Simulation summary

| Compound | Space group | Case | Functional | Remark | Result |
|---|---|---|---|---|---|
| monoclinic zirconium(IV) oxide | - | complex of a Sc substitutional on Zr and a Ta substitutional on Zr, charge +1, spin 1/2, about C1 symmetry, nucleus: O with 3 Zr at 2.06 to 2.16 Å, 2.73 Å from the atom with the most spin | r2SCAN on HSE06 geometries | in a test radical the isotropic part was over 25% off the all-electron value | isotropic hyperfine parameter a for ¹⁷O -6.50 MHz; anisotropic part b of the ¹⁷O hyperfine interaction (A∥ = a_iso + 2b) -7.83 MHz |
| HfO2 | Pca21 | Ta on Hf's site next to Y on Hf's site, charge -1, spin 1/2, about C1 symmetry, nucleus: O with 1 Ta at 2.05 Å and 2 Hf at 2.12 to 2.15 Å, 2.05 Å from the atom with the most spin | hybrid DFT (HSE06) | the electron may be partly the host's own | isotropic hyperfine parameter a for ¹⁷O 3.70 MHz; anisotropic part b of the ¹⁷O hyperfine interaction (A∥ = a_iso + 2b) -4.24 MHz; electric quadrupole interaction constant eQV_zz/h of O-17 2.70 MHz; EFG asymmetry (Vxx − Vyy)/Vzz 0.22; Voronoi spin population of the atom 0.043 electrons; p-orbital spin population in the atom's PAW sphere 0.006 electrons |
| alpha-quartz silicon(IV) oxide | - | complex of a Hf substitutional on Si and Cu in an interstitial position, charge 0, spin 1/2, about C1 symmetry, nucleus: O with 1 Si at 1.59 Å and 1 Hf at 1.93 Å, 4.04 Å from the atom with the most spin | hybrid DFT (HSE06) | this charge is never the stable one | isotropic hyperfine parameter a for ¹⁷O -16.9 MHz; anisotropic part b of the ¹⁷O hyperfine interaction (A∥ = a_iso + 2b) -0.91 MHz; electric quadrupole interaction constant eQV_zz/h of O-17 -2.82 MHz; EFG asymmetry (Vxx − Vyy)/Vzz 0.21; Voronoi spin population of the atom 0.008 electrons; local s-channel spin population (PAW-sphere projection) 0.002 electrons |
| α-aluminum(III) oxide | - | complex of a N substitutional on O and a Si substitutional on Al, charge +1, spin 1/2, about C1 symmetry, nucleus: O with 4 Al at 1.85 to 2.02 Å, 2.69 Å from the atom with the most spin | hybrid DFT (HSE06) | - | isotropic hyperfine parameter a for ¹⁷O -10.3 MHz; anisotropic part b of the ¹⁷O hyperfine interaction (A∥ = a_iso + 2b) -5.68 MHz; electric quadrupole interaction constant eQV_zz/h of O-17 2.41 MHz; EFG asymmetry (Vxx − Vyy)/Vzz 0.51; Voronoi spin population of the atom 0.032 electrons; local s-channel spin population (PAW-sphere projection) 0.001 electrons |
| hexagonal lanthanum sesquioxide | P-3m1, no. 164 | Cu substitutional on La, charge -1, spin 1/2, about Cs symmetry, nucleus: O with 1 Cu at 1.93 Å and 3 La at 2.37 to 2.49 Å, 1.93 Å from the atom with the most spin, mean of 2 alike | r2SCAN on HSE06 geometries | in a test radical the isotropic part was over 25% off the all-electron value | isotropic hyperfine parameter a for ¹⁷O -33.7 MHz; anisotropic part b of the ¹⁷O hyperfine interaction (A∥ = a_iso + 2b) -13.7 MHz |
| rutile titanium(IV) oxide | P42/mnm, no. 136 | Tc substitutional on Ti, charge -2, spin 3/2, about Cs symmetry, nucleus: O with 2 Ti at 1.87 to 2.01 Å and 1 Tc at 1.97 Å, 1.97 Å from the atom with the most spin | DD-PBE0 on HSE06 geometries | this charge is never the stable one | isotropic hyperfine parameter a for ¹⁷O 4.21 MHz; anisotropic part b of the ¹⁷O hyperfine interaction (A∥ = a_iso + 2b) 0.61 MHz; electric quadrupole interaction constant eQV_zz/h of O-17 -2.10 MHz; Voronoi spin population of the atom 0.081 electrons |
| rutile tin(IV) oxide | P42/mnm, no. 136 | Mo substitutional on Sn, charge +1, spin 1/2, about D2h symmetry, nucleus: O with 1 Mo at 1.99 Å and 2 Sn at 2.10 to 2.11 Å, 1.99 Å from the atom with the most spin, mean of 4 alike | r2SCAN on HSE06 geometries | in a test radical the isotropic part was over 25% off the all-electron value | isotropic hyperfine parameter a for ¹⁷O -1.36 MHz; anisotropic part b of the ¹⁷O hyperfine interaction (A∥ = a_iso + 2b) -3.22 MHz |
| hafnium zirconate | Pc, no. 7 | W substitutional on Hf, polar orthorhombic phase, Hf and Zr in alternate (001) planes, charge -2, spin 1, about C1 symmetry, nucleus: O with 2 Zr at 2.12 to 2.24 Å, 1 W at 2.18 Å and 1 Hf at 2.24 Å, 2.18 Å from the atom with the most spin | hybrid DFT (HSE06) | this charge is never the stable one | isotropic hyperfine parameter a for ¹⁷O -4.12 MHz; anisotropic part b of the ¹⁷O hyperfine interaction (A∥ = a_iso + 2b) 2.30 MHz; Voronoi spin population of the atom 0.076 electrons; local s-channel spin population (PAW-sphere projection) 0.001 electrons; p-orbital spin population in the atom's PAW sphere 0.020 electrons |